First-principles data

| crystal | case | theory | remark | result |
|---|---|---|---|---|
| ALD surface step MoOCl4* + Si* → MoOCl3* + SiCl* on Mo(110) with 10.7 nm⁻² of preadsorbed Si | 1.12 nm² cell | rev-vdW-DF2 | this method missed its lab check on clean surfaces' barriers; the surface itself rearranges; an adsorbed state may be short-lived; it may split as it lands; a ligand has nearly left the adsorbed molecule; only an estimate, as no saddle converged | activation energy relative to the separately adsorbed reactants 0.88 eV |
| the reaction N2H4* + O* → NH2NH* + OH* on Ru(0001) precovered with 9.8 O per nm² | 1.02 nm² cell | RPBE//rev-vdW-DF2 | the layer rearranges into a higher form than its reference, and a lower one may exist | activation energy relative to the separately adsorbed reactants 0.93 eV; transition-state energy relative to the separately adsorbed products 1.00 eV; coverage-induced shift of the transition-state energy from its clean-surface value, both relative to the gas phase 1.14 eV |
| reaction Rh(acac)(cod)* + O* → Rh(cyclo[CH2CH2CHCHCH2CHCHCH])(acac)* + OH* on Rh(211) | acac: acetylacetonate, cod: 1,5-cyclooctadiene | rev-vdW-DF2 | this method missed its lab check; further bonds break past the saddle | activation energy relative to the separately adsorbed reactants 1.34 eV |